compound & space group & case & method & remark & specific surface energy [J m⁻²] \\
\hline
HfPtSi & Pnma & (110) surface plane, thickness t = 10.0 Å & r²SCAN & doubtful: it includes the strain energy of another functional's geometry & 2.3 \\
GaVC2 & P3m1 & (11-20) surface, 5.1 Å film & SevenNet-l3i5 (machine-learned potential) & - & 1.4 \\
MnP-type GeNi & - & (001) surface plane, thickness t = 8.8 Å & PBE & - & 1.4 \\
Al₂NP & R3m & (112̄0) surface plane, thickness t = 8.7 Å & PBEsol & doubtful: it includes the strain energy of another functional's geometry & 0.5 \\
AsIn₂N & P3m1 & (112̄0) surface plane, thickness t = 3.9 Å & PBEsol & - & 0.3 \\
MgO₄Zn₃ & Cm & (010) surface plane, thickness t = 6.6 Å & PBE & - & 1.0 \\
NbMn & R-3m & (10-10) surface, 6.0 Å film & PBEsol & doubtful: it includes the strain energy of another functional's geometry & 2.2 \\
Ni₃Sb₂Sn₂ & C2/m & (001) surface plane, thickness t = 15.3 Å & PET-OMat-S (machine-learned potential) & - & 0.7 \\
CoIrSi₂ & P2₁ & (100) surface plane, thickness t = 13.7 Å & PBEsol & - & 2.6 \\
CoPdSi₂ & P2₁ & (001) surface plane, thickness t = 9.2 Å & PBEsol & - & 1.5 \\
TiW & Cmmm & (010) surface plane, thickness t = 6.8 Å & PBEsol & - & 2.7 \\
ZrTiO4 & Pc & (010) surface, 9.9 Å film & SevenNet-0 (machine-learned potential) & - & 0.7 \\
Heusler AlMn₂V & - & (110) surface plane, thickness t = 6.2 Å & PBE & doubtful & 2.4 \\
heazlewoodite (Ni₃S₂) & - & (0001) surface plane, thickness t = 4.8 Å & SevenNet-l3i5 (machine-learned potential) & - & 1.0 \\
CoNi & Fd-3m & (001) surface, 3.5 Å film & EAM (force field) & - & 2.0 \\
AgCoCu & P3m1 & (112̄0) surface plane, thickness t = 5.3 Å & PBEsol & not the ground state & 1.5 \\
C₃TaTiV & I4mm & (110) surface plane, thickness t = 4.3 Å & PBE & doubtful: it includes the strain energy of another functional's geometry & 1.7 \\
Ga₂Te₃ & Cc & (010) surface plane, thickness t = 6.4 Å & PET-MAD-S 1.6 (machine-learned potential) & - & 0.3 \\
PdTe₂ & P3̄m1 & (112̄0) surface plane, thickness t = 4.0 Å & PET-MAD-S 1.6 (machine-learned potential) & - & 0.5 \\
Al₂Cd & Immm & (100) surface plane, thickness t = 4.3 Å & RPBE & - & 0.8 \\
GePt₂Si & Pmn2₁ & (100) surface plane, thickness t = 7.3 Å & PBEsol & - & 1.5 \\
CdPbTe₂ & R3̄m & (112̄0) surface plane, thickness t = 9.0 Å & PET-OMat-S (machine-learned potential) & - & 0.1 \\
zincblende AlP & - & (110) surface plane, thickness t = 3.9 Å & LDA & doubtful: it includes the strain energy of another functional's geometry & 0.9 \\
L11 CuNi & - & (112̄0) surface plane, thickness t = 5.0 Å & PET-OMat-S (machine-learned potential) & - & 2.2 \\